Computed values

Crystal  System  Method  Remark  C_Q (e²qQ/h) of ¹⁷O [MHz]  Quadrupolar asymmetry
amorphous InGaZnO4 with a low mass density of 5.53 g cm⁻³  O atom (bonded to 1 In, 1 Ga and 1 Zn; 2.48 Å from the defect) at an O vacancy holding one H (charge -1; as H on metal; the missing O was bonded to 1 In, 1 Ga and 2 Zn; nearest metals Ga at 1.9 Å, Zn at 2.0 Å, In at 2.2 Å, Zn at 2.7 Å and Ga at 3.5 Å)  r2SCAN  such values missed their lab check; a learned potential made the glass; it may ionize in a larger cell; metals trap two of the electrons, and in HSE06 such forms are almost never as stable as charge +1  -3.96  0.83